Computed values

K2TeI2Cl4 [I4/m] / DFT-r2SCAN / net magnetic moment μ 0.0 μB/atom
Cs3Rb(TeO3)2 [P321] / the Bethe-Salpeter equation (on r2SCAN's bands) / total oscillator strength f_tot of the first bright exciton 0.48 per nm³ / singlet–triplet energy gap ΔEST 729.4 meV / BSE binding energy of the lowest singlet exciton 1.716 eV / first bright exciton energy above S1 0.000 meV